First-principles data

crystal, case, functional, remark, result
amorphous SiO2 with 4.1 OH per nm², "reaction O-H* + Hf(NO3)4 → O-Hf(NO3)3* + HNO3, 1.45 nm² cell", r2SCAN+rVV10, this method missed its lab check on barriers; one patch of a glass that a learned potential made; the slab has a lower form, activation barrier (from the adsorbed state) 1.09 eV; transition-state energy (relative to the separated reactants) -0.49 eV
"Si(111), with one OH on each top Si atom", "reaction O-H* + HfCl4 → O-HfCl3* + HCl (first ligand exchange), surface supercell of 1.15 nm²", RPBE//r2SCAN+rVV10, r2SCAN+rVV10 missed its lab check on barriers; the saddle covers only part of the step, "activation barrier (from the adsorbed state) 0.23 eV; transition-state energy (relative to the separated reactants) 0.94 eV; reverse barrier (from an intermediate) 0.36 eV; overall barrier (largest rise from any state to a later one, desorption included) 0.94 eV"
β-Si3N4(0001) with surface group densities of 6.0 nm⁻² for NH2 and 6.0 nm⁻² for NH, "etch step (*N)2(*NH)SiCl + H2O(g) → (*N)2SiCl(OH)···*NH2 (H2O adding across the Si-N back bond (to *NH)), in-plane cell area of 1.50 nm²", RPBE//r2SCAN+rVV10, r2SCAN+rVV10 missed its lab check on barriers, activation barrier (from the adsorbed state) 2.17 eV; transition-state energy (relative to the separated reactants) 2.06 eV
"Si0.5Ge0.5(100)-(2×1), with one H on each dimer atom", "reaction Si-H* + AlMe3 → Si-AlMe2* + CH4 (ligand exchange on a hydrogen-ended surface), 1.22 nm² cell", ωB97M-V//r2SCAN+rVV10, not checked against measurements; one random arrangement of the alloy, "activation barrier (from the adsorbed state) 1.28 eV; transition-state energy (relative to the separated reactants) 0.71 eV; reverse barrier (from the adsorbed products) 1.58 eV; overall barrier (largest rise from any state to a later one, desorption included) 1.28 eV"